transition-state theory on rev-vdW-DF2//r2SCAN+rVV10 predicts that the reaction N-H* + Si2H6 → N-SiH2(SiH3)* + H2 on NH₂/NH-terminated amorphous Si₃N₄ (4.3 NH₂/nm², 4.3 NH/nm²) (1.16 nm² supercell, gas pressure 10 Pa) (remark: not checked against measurements; its edge-sharing tetrahedra may be unusually reactive; one patch of a glass that a learned potential made; the slab has a lower form) has a log10 of the desorption rate constant of the gaseous product in s⁻¹ at 250 °C of 12.9.

transition-state theory on ωB97M-V//r2SCAN+rVV10 gives the reaction O-H* + SiH3Me → O-SiH2Me* + H2 (SiH3Me = methylsilane) on amorphous SiO2 with 4.1 OH per nm² (1.45 nm² cell, gas at 10 Pa) (remark: not checked against measurements; one patch of a glass that a learned potential made; the slab has a lower form) a log10 of the desorption rate constant of the gaseous product in s⁻¹ at 250 °C of 12.2.

transition-state theory on optB88-vdW//r2SCAN+rVV10 gives the reaction Si-H* + SiHCl3 → Si-Cl* + SiH2Cl2 on Si(110), with one H on each top Si atom (1.25 nm² cell, gas at 10 Pa) (remark: not checked against measurements) a log10 of the desorption rate constant of the gaseous product in s⁻¹ at 250 °C of 12.8.

transition-state theory on optB88-vdW//r2SCAN+rVV10 predicts that the reaction O-H* + Ru(EtCp)2 → O-Ru(EtCp)* + EtCpH (Ru(EtCp)2 = bis(ethylcyclopentadienyl)ruthenium) at a full inhibitor layer of butylphosphonic acid (bound by BuPO3H2 + OH* → PC4H10O3* + H2O; 3.3 per nm²), less one molecule per cell, on amorphous HfO₂ with 6.7 OH per 100 Å² of surface (1.19 nm² supercell, gas pressure 10 Pa) (remark: not checked against measurements; one patch of a glass that a learned potential made; with estimated vibrations) has a log10 of the desorption rate constant of the gaseous product in s⁻¹ at 250 °C of 12.4.